r2SCAN+rVV10 gives Tl2Mg3Cl6 (P-3m1) a density of 4.31 g/cm³, an energy above competing phases of 59 meV/atom, a cohesive energy of 3.40 eV/atom and a states at Fermi level of 0.17 per eV per atom.

r2SCAN+rVV10, harmonic predicts that TlScSe2 (R-3m) has a lowest optical phonon at Γ (negative if imaginary) by r2SCAN of 48 cm⁻¹, a highest phonon at Γ without the LO shift by r2SCAN of 271 cm⁻¹, a lowest phonon among the waves that double the cell (negative if imaginary) by r2SCAN of 33 cm⁻¹, a most imaginary phonon (negative, or 0 if there is none) by r2SCAN of 0 cm⁻¹, a highest phonon by r2SCAN with dispersion forces of 296 cm⁻¹ and a mean phonon frequency by r2SCAN of 125 cm⁻¹.

PBEsol with the coupling to phonons predicts that the Na-Pd-Ag compound Na$_2$PdAg$_3$ (R-3m, #166) has a Sommerfeld coefficient γ of 4.21 mJ/(mol K²).

r2SCAN+rVV10 predicts that Nb$_2$CI$_2$ (P-3m1, #164) has a density of 7.03 g/cm³, an energy above competing phases of 115 meV/atom, a cohesive energy of 5.40 eV/atom and a states at Fermi level of 0.19 per eV per atom.

r2SCAN+rVV10 gives thorium dicarbide (P3$_1$21, #152) a net moment of 0.00 μB per atom.

Boltzmann equation in r2SCAN gives pseudobrookite magnesium dititanate a share of the lattice thermal conductivity that is tunnelling between modes at 300 K by the Boltzmann equation in r2SCAN of 7 %, a mean lattice thermal conductivity in r2SCAN at 300 K of 10.0 W/(m K), a ratio of the best direction's lattice thermal conductivity to the worst's at 300 K by the Boltzmann equation in r2SCAN of 1.18, a lattice thermal conductivity in its worst direction at 300 K by the Boltzmann equation in r2SCAN of 9.27 W/(m K) and a mean width of the phonons, as a share of their frequency, at 300 K by the Boltzmann equation in r2SCAN of 2.9 %.

rev-vdW-DF2 gives Pb$_2$GeBr$_6$ (P-31m, #162) a net moment of 0.00 μB per atom.

r2SCAN predicts that lithium strontium rhenium oxide (LiSr$_2$ReO$_6$) (R-3, #148) has a net moment of 0.00 μB per atom.